Crystal	Symmetry	Case	Theory	Result
AlN	F-43m	-0.75% uniaxial strain along [111]	PET-OMat-S (machine-learned potential)	strain energy 0.795 meV/atom; applied uniaxial stress (σ > 0 for tension) -3.123 GPa
monoclinic Tl2KRbBr4	No. 10	-	r²SCAN	ΔEf -1.57 eV atom⁻¹
SnPt3S4Se2Te2	P1	-	HSE06+D3(BJ)	calculated electronic band gap 0.00 eV
Cs2H2FCl3	Fmm2	-	LDA	V/N 25.0 Å3/atom